Computed values

r²SCAN on HSE06 geometries run on wurtzite aluminum nitride (space group P63mc, hexagonal), complex formed by Ge on the Al site and C on the N site, charge -1, spin 1/2, about Cs symmetry, nucleus: N with 3 Al at 1.85 to 1.87 Å and 1 Ge at 2.02 Å, 2.02 Å from the atom with the most spin, mean of 2 alike (remark: this charge is never the stable one; in a test radical the isotropic part was over 25% off the all-electron value) finished: isotropic ¹⁴N hyperfine coupling a = 72.9 MHz, axial ¹⁴N hyperfine coupling b (A∥ = a + 2b) = 6.17 MHz